Calculated properties

Compound, Space group, System, Functional, Remark, Result
BrCl₂In, "Fddd, #70", "(111) surface, against: GaN", "HSE06, as a correction to r2SCAN+rVV10", -, HSE06 ionization potential 8.72 eV; E_vac − E_C (HSE06) 4.57 eV
Hf₂N₉ScTi₆, "R3̄m, #166", -, r²SCAN, -, magnetic moment per atom 0.00 μ_B/atom
O₆PtSn₂, "P4₂/mnm, #136", (110) surface, r2SCAN+rVV10, -, surface energy 1.67 J/m²
B₆CdMo₆, "I4̄m2, #119", -, r²SCAN, -, atomic volume 11.1 Å³ per atom
Ti3Mo2Tc2, Cmcm, (151) surface, r²SCAN, -, surface energy 2.70 J/m²
Ag2AuSb, Cmcm, -, r²SCAN, -, atomic volume 20.7 Å³ per atom
F₄In₂O₂, "C2/m, #12", -, HSE, -, calculated band gap 3.66 eV
Cd₃F₁₂Pm₂, "P3̄, #147", interstitial H, the study of a defect in HSE06 (with r2SCAN+rVV10's lattice and size correction), 4f levels left out, defect acceptor ionization energy E_A − E_V calculated with HSE06 5.66 eV; HSE06 formation energy of H_i⁺ at the VBM (H₂ gas reference) -3.70 eV